Relaxed structures from a DFT study of CH3CCHCCH2 adsorbed on Al-terminated Ni2Al3(10-11)

They can include metastable forms and reference structures, such as a clean host or a free molecule. Learned potentials proposed many of the starting structures, and made any amorphous part.

A slab (Al60C5H6Ni30), relaxed in rev-vdW-DF2 with the first 50 atoms held:
101
Lattice="11.7163 0 0 -5.5533 10.3166 0 0 0 25" pbc="T T F"
Al 5.361 1.13 6
Al 1.908 3.193 6
Al -1.546 5.256 6
Al 6.716 7.32 6
Al 3.262 9.383 6
Al 2.685 0.572 6.107
Al 8.154 1.882 6.054
Al -0.769 2.635 6.107
Al 4.7 3.946 6.054
Al 7.493 4.698 6.107
Al 1.246 6.009 6.054
Al 4.039 6.762 6.107
Al -2.208 8.072 6.054
Al 0.585 8.825 6.107
Al 6.055 10.136 6.054
Ni 9.837 0.777 7.418
Ni 6.383 2.841 7.418
Ni 2.929 4.904 7.418
Ni -0.524 6.967 7.418
Ni -3.978 9.031 7.418
Ni 7.162 0.221 7.528
Ni 3.708 2.284 7.528
Ni 0.254 4.348 7.528
Ni -3.2 6.411 7.528
Ni 5.063 8.474 7.528
Al 2.598 0.427 8.839
Al -0.856 2.49 8.839
Al 7.407 4.553 8.839
Al 3.953 6.617 8.839
Al 0.499 8.68 8.839
Al 5.391 1.179 8.892
Al 8.184 1.932 8.946
Al 1.937 3.243 8.892
Al 4.73 3.995 8.946
Al -1.517 5.306 8.892
Al 1.276 6.059 8.946
Al 6.746 7.369 8.892
Al -2.178 8.122 8.946
Al 3.292 9.433 8.892
Al 6.085 10.185 8.946
Ni 7.074 0.074 10.257
Ni 3.62 2.138 10.257
Ni 0.166 4.201 10.257
Ni -3.287 6.264 10.257
Ni 4.975 8.328 10.257
Ni 0.945 1.582 10.366
Ni 9.207 3.645 10.366
Ni 5.753 5.708 10.366
Ni 2.299 7.771 10.366
Ni -1.155 9.835 10.366
Al 4.652 3.883 11.648
Al 2.605 0.43 11.719
Al 8.106 1.792 11.664
Al -0.822 2.517 11.737
Al 7.412 4.577 11.711
Al -1.51 5.362 11.736
Al 1.178 5.884 11.695
Al 3.981 6.641 11.72
Al 6.797 7.43 11.722
Al -2.249 7.996 11.652
Al 0.5 8.738 11.73
Al 3.35 9.484 11.706
Al 6.013 10.044 11.713
Al 5.401 1.238 11.77
Al 1.98 3.271 11.787
Ni 2.183 7.627 12.998
Ni 9.131 3.477 13.155
Ni -0.455 7.025 13.197
Ni 9.908 0.829 13.252
Ni 0.84 1.405 13.257
Ni 6.444 2.934 13.283
Ni 2.949 5.033 13.332
Ni 5.636 5.519 13.258
Ni -3.935 9.143 13.318
Ni -1.259 9.646 13.26
Al 3.09 9.433 14.325
Al 2.8 0.776 14.445
Al 4.446 3.549 14.379
Al 7.621 4.779 14.442
Al -1.351 5.18 14.399
Al 6.798 7.273 14.372
Al -2.332 7.753 14.4
Al 5.517 1.016 14.455
Al 8.09 1.716 14.481
Al 1.707 3.346 14.47
Al 4.044 6.859 14.465
Al -0.824 2.584 14.554
Al 0.576 8.693 14.615
Al 5.926 9.958 14.692
Al 1.275 6.137 14.757
C 3.87 8.271 15.905
C 1.378 7.575 16.257
C 5.048 9.123 16.388
C 2.638 8.212 16.602
H 5.795 8.517 16.934
H -0.599 7.165 17.115
H 4.708 9.923 17.076
C 0.412 7.462 17.44
H 2.618 8.772 17.559
H 0.316 8.415 17.991
H 0.747 6.698 18.163

A slab (Al60C5H6Ni30), relaxed in rev-vdW-DF2 with the first 50 atoms held:
101
Lattice="11.7163 0 0 -5.5533 10.3166 0 0 0 25" pbc="T T F"
Al 5.361 1.13 6
Al 1.908 3.193 6
Al -1.546 5.256 6
Al 6.716 7.32 6
Al 3.262 9.383 6
Al 2.685 0.572 6.107
Al 8.154 1.882 6.054
Al -0.769 2.635 6.107
Al 4.7 3.946 6.054
Al 7.493 4.698 6.107
Al 1.246 6.009 6.054
Al 4.039 6.762 6.107
Al -2.208 8.072 6.054
Al 0.585 8.825 6.107
Al 6.055 10.136 6.054
Ni 9.837 0.777 7.418
Ni 6.383 2.841 7.418
Ni 2.929 4.904 7.418
Ni -0.524 6.967 7.418
Ni -3.978 9.031 7.418
Ni 7.162 0.221 7.528
Ni 3.708 2.284 7.528
Ni 0.254 4.348 7.528
Ni -3.2 6.411 7.528
Ni 5.063 8.474 7.528
Al 2.598 0.427 8.839
Al -0.856 2.49 8.839
Al 7.407 4.553 8.839
Al 3.953 6.617 8.839
Al 0.499 8.68 8.839
Al 5.391 1.179 8.892
Al 8.184 1.932 8.946
Al 1.937 3.243 8.892
Al 4.73 3.995 8.946
Al -1.517 5.306 8.892
Al 1.276 6.059 8.946
Al 6.746 7.369 8.892
Al -2.178 8.122 8.946
Al 3.292 9.433 8.892
Al 6.085 10.185 8.946
Ni 7.074 0.074 10.257
Ni 3.62 2.138 10.257
Ni 0.166 4.201 10.257
Ni -3.287 6.264 10.257
Ni 4.975 8.328 10.257
Ni 0.945 1.582 10.366
Ni 9.207 3.645 10.366
Ni 5.753 5.708 10.366
Ni 2.299 7.771 10.366
Ni -1.155 9.835 10.366
Al 4.641 3.867 11.631
Al 7.377 4.55 11.646
Al 2.613 0.438 11.711
Al 8.064 1.745 11.689
Al -0.856 2.48 11.659
Al 1.195 5.904 11.7
Al 3.953 6.638 11.686
Al -2.235 7.973 11.658
Al 6.008 10.063 11.655
Al 5.393 1.232 11.766
Al 1.955 3.286 11.816
Al -1.491 5.324 11.801
Al 6.782 7.42 11.767
Al 0.519 8.702 11.763
Al 3.335 9.454 11.756
Ni 9.068 3.475 12.991
Ni 5.64 5.565 13.149
Ni 9.824 0.875 13.237
Ni 3.025 5.004 13.224
Ni 2.177 7.597 13.231
Ni -1.242 9.643 13.215
Ni 0.877 1.436 13.252
Ni 6.487 2.899 13.288
Ni -3.925 9.149 13.296
Ni -0.47 6.948 13.351
Al -0.783 2.644 14.337
Al 7.522 4.807 14.338
Al 5.624 1.02 14.443
Al 4.583 3.653 14.373
Al 4.085 6.905 14.425
Al -2.367 7.793 14.436
Al 3.041 9.544 14.429
Al 5.813 9.874 14.398
Al 2.827 0.691 14.464
Al -1.625 5.163 14.544
Al 6.694 7.334 14.468
Al 1.979 3.212 14.608
Al 1.205 5.801 14.614
Al 0.523 8.729 14.595
Al 8.274 2.047 14.829
C -1.23 3.739 15.988
C 1.199 4.437 16.169
C 9.282 2.907 16.479
C -0.015 3.868 16.679
H 3.249 4.952 16.785
H 8.547 3.543 17.01
H 9.604 2.121 17.187
C 2.273 4.699 17.233
H 0.034 3.461 17.709
H 2.436 3.817 17.878
H 1.998 5.544 17.887

A slab (Al60C5H6Ni30), relaxed in rev-vdW-DF2 with the first 50 atoms held:
101
Lattice="11.7163 0 0 -5.5533 10.3166 0 0 0 25" pbc="T T F"
Al 5.361 1.13 6
Al 1.908 3.193 6
Al -1.546 5.256 6
Al 6.716 7.32 6
Al 3.262 9.383 6
Al 2.685 0.572 6.107
Al 8.154 1.882 6.054
Al -0.769 2.635 6.107
Al 4.7 3.946 6.054
Al 7.493 4.698 6.107
Al 1.246 6.009 6.054
Al 4.039 6.762 6.107
Al -2.208 8.072 6.054
Al 0.585 8.825 6.107
Al 6.055 10.136 6.054
Ni 9.837 0.777 7.418
Ni 6.383 2.841 7.418
Ni 2.929 4.904 7.418
Ni -0.524 6.967 7.418
Ni -3.978 9.031 7.418
Ni 7.162 0.221 7.528
Ni 3.708 2.284 7.528
Ni 0.254 4.348 7.528
Ni -3.2 6.411 7.528
Ni 5.063 8.474 7.528
Al 2.598 0.427 8.839
Al -0.856 2.49 8.839
Al 7.407 4.553 8.839
Al 3.953 6.617 8.839
Al 0.499 8.68 8.839
Al 5.391 1.179 8.892
Al 8.184 1.932 8.946
Al 1.937 3.243 8.892
Al 4.73 3.995 8.946
Al -1.517 5.306 8.892
Al 1.276 6.059 8.946
Al 6.746 7.369 8.892
Al -2.178 8.122 8.946
Al 3.292 9.433 8.892
Al 6.085 10.185 8.946
Ni 7.074 0.074 10.257
Ni 3.62 2.138 10.257
Ni 0.166 4.201 10.257
Ni -3.287 6.264 10.257
Ni 4.975 8.328 10.257
Ni 0.945 1.582 10.366
Ni 9.207 3.645 10.366
Ni 5.753 5.708 10.366
Ni 2.299 7.771 10.366
Ni -1.155 9.835 10.366
Al -2.276 7.973 11.587
Al 6.007 10.06 11.644
Al 2.604 0.495 11.75
Al 5.439 1.239 11.694
Al 8.127 1.77 11.683
Al -0.821 2.494 11.707
Al 4.653 3.862 11.662
Al 7.418 4.569 11.717
Al 1.199 5.95 11.65
Al 3.952 6.644 11.716
Al 0.533 8.725 11.744
Al 1.95 3.309 11.762
Al -1.494 5.334 11.769
Al 6.757 7.407 11.764
Al 3.32 9.458 11.838
Ni -1.315 9.637 12.999
Ni 9.899 0.88 13.233
Ni 9.139 3.473 13.177
Ni 5.634 5.537 13.206
Ni -0.483 7.004 13.241
Ni 0.897 1.348 13.296
Ni 6.479 2.891 13.275
Ni 3.004 5.001 13.268
Ni 2.128 7.649 13.332
Ni -3.963 9.104 13.254
Al 5.3 1.117 14.313
Al -2.397 7.76 14.315
Al -0.654 2.71 14.44
Al 2.075 3.063 14.44
Al 1.07 5.635 14.403
Al 5.824 9.84 14.41
Al 4.621 3.714 14.471
Al 7.53 4.755 14.475
Al -1.564 5.22 14.491
Al 4.063 6.888 14.467
Al 6.699 7.297 14.465
Al 8.122 1.796 14.589
Al 0.361 8.787 14.553
Al 3.144 9.473 14.638
Al 2.786 0.365 14.705
C -0.045 10.146 15.987
C 7.966 0.442 16.144
C 4.042 0.039 16.41
C 6.605 0.412 16.627
H 10.003 0.929 16.835
H -1.92 9.433 16.868
C 9.007 0.696 17.247
H 3.944 0.851 17.151
H 6.423 0.948 17.58
H 8.714 1.544 17.892
H 3.578 10.131 17.899

A slab (Al60C5H6Ni30), relaxed in rev-vdW-DF2 with the first 50 atoms held:
101
Lattice="11.7163 0 0 -5.5533 10.3166 0 0 0 25" pbc="T T F"
Al 5.361 1.13 6
Al 1.908 3.193 6
Al -1.546 5.256 6
Al 6.716 7.32 6
Al 3.262 9.383 6
Al 2.685 0.572 6.107
Al 8.154 1.882 6.054
Al -0.769 2.635 6.107
Al 4.7 3.946 6.054
Al 7.493 4.698 6.107
Al 1.246 6.009 6.054
Al 4.039 6.762 6.107
Al -2.208 8.072 6.054
Al 0.585 8.825 6.107
Al 6.055 10.136 6.054
Ni 9.837 0.777 7.418
Ni 6.383 2.841 7.418
Ni 2.929 4.904 7.418
Ni -0.524 6.967 7.418
Ni -3.978 9.031 7.418
Ni 7.162 0.221 7.528
Ni 3.708 2.284 7.528
Ni 0.254 4.348 7.528
Ni -3.2 6.411 7.528
Ni 5.063 8.474 7.528
Al 2.598 0.427 8.839
Al -0.856 2.49 8.839
Al 7.407 4.553 8.839
Al 3.953 6.617 8.839
Al 0.499 8.68 8.839
Al 5.391 1.179 8.892
Al 8.184 1.932 8.946
Al 1.937 3.243 8.892
Al 4.73 3.995 8.946
Al -1.517 5.306 8.892
Al 1.276 6.059 8.946
Al 6.746 7.369 8.892
Al -2.178 8.122 8.946
Al 3.292 9.433 8.892
Al 6.085 10.185 8.946
Ni 7.074 0.074 10.257
Ni 3.62 2.138 10.257
Ni 0.166 4.201 10.257
Ni -3.287 6.264 10.257
Ni 4.975 8.328 10.257
Ni 0.945 1.582 10.366
Ni 9.207 3.645 10.366
Ni 5.753 5.708 10.366
Ni 2.299 7.771 10.366
Ni -1.155 9.835 10.366
Al 8.112 1.812 11.637
Al 2.62 0.453 11.734
Al 5.442 1.21 11.737
Al -0.853 2.515 11.713
Al 4.637 3.827 11.698
Al 7.444 4.592 11.73
Al -1.469 5.36 11.726
Al 1.201 5.925 11.653
Al 3.942 6.633 11.691
Al -2.269 7.974 11.714
Al 0.496 8.682 11.696
Al 6.009 10.048 11.652
Al 1.955 3.293 11.77
Al 6.772 7.415 11.767
Al 3.312 9.479 11.772
Ni 5.654 5.558 13.051
Ni 0.855 1.42 13.158
Ni 6.413 2.945 13.207
Ni 2.178 7.6 13.192
Ni -1.262 9.681 13.21
Ni 9.895 0.872 13.283
Ni 9.083 3.447 13.267
Ni 3.031 4.961 13.31
Ni -0.477 7.067 13.304
Ni -3.916 9.075 13.273
Al 5.153 1.296 14.387
Al 7.891 1.53 14.368
Al -0.649 2.736 14.445
Al -1.529 5.234 14.373
Al 1.106 5.697 14.419
Al 4.059 6.809 14.432
Al 0.672 9.026 14.417
Al 5.959 9.927 14.444
Al 2.619 0.527 14.546
Al 2.104 3.109 14.462
Al 6.633 7.297 14.455
Al 3.324 9.341 14.478
Al 7.475 4.682 14.589
Al -2.229 7.989 14.697
Al 4.844 4.071 14.771
C 7.596 6.364 15.908
C 6.085 4.325 16.393
C -2.966 7.221 16.421
C 7.071 5.282 16.712
H 5.881 2.219 16.957
H -2.231 6.657 17.027
H -3.357 8.039 17.058
C 5.899 3.225 17.42
H 7.63 5.095 17.65
H 4.93 3.33 17.937
H 6.693 3.223 18.187

A slab (Al60C5H6Ni30), relaxed in rev-vdW-DF2 with the first 50 atoms held:
101
Lattice="11.7163 0 0 -5.5533 10.3166 0 0 0 25" pbc="T T F"
Al 5.361 1.13 6
Al 1.908 3.193 6
Al -1.546 5.256 6
Al 6.716 7.32 6
Al 3.262 9.383 6
Al 2.685 0.572 6.107
Al 8.154 1.882 6.054
Al -0.769 2.635 6.107
Al 4.7 3.946 6.054
Al 7.493 4.698 6.107
Al 1.246 6.009 6.054
Al 4.039 6.762 6.107
Al -2.208 8.072 6.054
Al 0.585 8.825 6.107
Al 6.055 10.136 6.054
Ni 9.837 0.777 7.418
Ni 6.383 2.841 7.418
Ni 2.929 4.904 7.418
Ni -0.524 6.967 7.418
Ni -3.978 9.031 7.418
Ni 7.162 0.221 7.528
Ni 3.708 2.284 7.528
Ni 0.254 4.348 7.528
Ni -3.2 6.411 7.528
Ni 5.063 8.474 7.528
Al 2.598 0.427 8.839
Al -0.856 2.49 8.839
Al 7.407 4.553 8.839
Al 3.953 6.617 8.839
Al 0.499 8.68 8.839
Al 5.391 1.179 8.892
Al 8.184 1.932 8.946
Al 1.937 3.243 8.892
Al 4.73 3.995 8.946
Al -1.517 5.306 8.892
Al 1.276 6.059 8.946
Al 6.746 7.369 8.892
Al -2.178 8.122 8.946
Al 3.292 9.433 8.892
Al 6.085 10.185 8.946
Ni 7.074 0.074 10.257
Ni 3.62 2.138 10.257
Ni 0.166 4.201 10.257
Ni -3.287 6.264 10.257
Ni 4.975 8.328 10.257
Ni 0.945 1.582 10.366
Ni 9.207 3.645 10.366
Ni 5.753 5.708 10.366
Ni 2.299 7.771 10.366
Ni -1.155 9.835 10.366
Al -2.26 8.014 11.634
Al 6.001 10.034 11.614
Al 2.63 0.472 11.738
Al 5.436 1.257 11.702
Al 8.115 1.798 11.658
Al -0.834 2.543 11.74
Al 1.967 3.293 11.749
Al 4.639 3.859 11.704
Al 7.425 4.559 11.713
Al -1.501 5.372 11.734
Al 1.2 5.922 11.656
Al 3.972 6.629 11.725
Al 0.515 8.739 11.729
Al 3.316 9.468 11.748
Al 6.771 7.397 11.782
Ni 0.809 1.389 13.068
Ni 9.859 0.832 13.229
Ni 5.661 5.516 13.238
Ni -0.466 7.069 13.215
Ni 2.195 7.602 13.161
Ni 6.439 2.938 13.261
Ni 9.166 3.446 13.251
Ni 2.999 4.96 13.314
Ni -3.93 9.103 13.273
Ni -1.304 9.678 13.275
Al 5.489 1.057 14.348
Al 1.749 3.236 14.435
Al -1.407 5.179 14.399
Al -2.401 7.696 14.383
Al 3.199 9.389 14.441
Al 5.888 9.875 14.389
Al 2.592 0.62 14.539
Al 8.039 1.696 14.472
Al 7.62 4.804 14.455
Al 1.152 5.851 14.47
Al 4.05 6.824 14.488
Al 6.675 7.312 14.497
Al 0.589 8.816 14.511
Al -0.742 2.42 14.621
Al 4.635 3.764 14.643
C 2.736 2.078 15.885
C 4.091 2.647 16.289
C 0.248 2.739 16.337
H 4.828 1.874 16.599
C 1.606 2.573 16.653
H -1.079 4.35 16.985
H 4.009 3.331 17.158
C -0.577 3.447 17.392
H 1.911 3.052 17.604
H -1.389 2.8 17.766
H 0.03 3.769 18.256
